DFT results

## monoclinic (P21/c) Hf0.75Zr0.25O2 with La on 12.5% of the cation sites and compensating vacancies on 3.12% of the O sites, stress-free, one quasi-random Hf21Zr7La4O62 cell
r2SCAN+rVV10 results
remark: not checked against measurements
mean optical permittivity: 4.59